At the rev-vdW-DF2 level, a neutral V-on-W antisite (site 3 of 3) in V2W3CN4 in P3m1 (40-atom cell) (remark: doubtful: the average over energy may be far from the value at the Fermi level itself, and can even change the other way) shows a density of states within about 0.4 eV of the Fermi level of 0.385 states/eV per atom. According to optB88-vdW+U, a neutral zinc vacancy (site 3 of 3) in Mg$_2$Zn$_5$O$_7$ in Imm2 (28-atom supercell) has a net spin moment of the cell of 2 μB and a largest spin moment on one atom of 0.334 μB. At the rVV10 level, a two-dimensional crystal of TaW$_2$S$_6$ in Cm (thickness 1 layer) shows a formation energy of -0.89 eV per atom. According to HISS, Ca$_2$HfPbO$_6$ in P2$_1$/c has an electron effective mass of 0.57 electron masses. At the HSE12s level, a neutral hydrogen interstitial in YTi$_2$Rh$_2$ in I4/mmm (25-atom supercell) shows a density of states within about 0.4 eV of the Fermi level of 0.739 states/eV per atom. At the r2SCAN level, the (001) surface plane of Tl$_2$ReCl$_2$Br$_4$ in C2/m (t$_{film}$ = 17.7 Å) (remark: not the ground state) shows a magnetic moment of 0.33 μB per atom. At the GW (G0W0@r²SCAN) level, the (001) surface of TlCl in Fm-3m (12.7 Å film) shows a calculated smallest direct gap of 5.129 eV. Measurements on bulk TlCl (CsCl structure, Pm-3m) find a smallest direct gap of 3.41 eV (4.2 K, X6+ to X6-). According to PBEsol+DMFT, the (11-20) surface of Mn3Fe2Co2 in R-3m (3.6 Å film) has a largest lasting moment of a d shell in the paramagnet of 3.646 μB and a largest instantaneous moment of a d shell of 3.783 μB. According to SCAN, In$_5$GaAsPSb$_4$ in Cm (remark: doubtful: it includes the strain energy of another functional's geometry) has a formation energy of -0.19 eV per atom. At the PBEsol level, the (110) surface plane of CaMgAuIn in C2/m (t$_{film}$ = 8.2 Å) shows a density of states within about 0.2 eV of the Fermi level of 0.694 states/eV per atom. At the HSE06 level, the (010) surface plane of BaCaFeN$_2$ in C2/m (t$_{film}$ = 9.9 Å) (remark: not the ground state; doubtful: it includes the strain energy of another functional's geometry) shows a surface energy of 0.66 J/m². At the HSE06 level, the (0001) surface plane of Mg$_4$In$_3$ in P6$_3$/m (t$_{film}$ = 10.6 Å) shows a calculated band gap of 0.00 eV. According to HISS, the (001) surface plane of YIr$_4$Ga$_6$ in I$\bar{4}$2m (t$_{film}$ = 4.6 Å) has a calculated band gap of 0.00 eV. At the rev-vdW-DF2 level, a neutral germanium vacancy in BaZn$_2$GeSi in I4mm (vs. pure elements, 25 atoms/cell) (remark: doubtful: it includes the strain energy of another functional's geometry) shows a formation energy of 1.70 eV. According to PBEsol, V$_5$Cr$_4$Zn in P4/mmm has a density of states within about 0.2 eV of the Fermi level of 0.872 states/eV per atom, a shear modulus (Hill average) of 33.48 GPa, a Young's modulus (Hill average) of 95.49 GPa, an elastic constant C11 of 348.6 GPa, an elastic constant C12 of 166.4 GPa and an elastic constant C13 of 148.0 GPa. At the r2SCAN level, substitutional hafnium on the titanium site in TiW$_7$ in Im$\bar{3}$m (1-in-4 replacement) shows a lattice constant a of 6.342 Å, a mean distance from the doped site to its 8 nearest neighbours of 2.777 Å and a change in volume per atom of 0.788 %.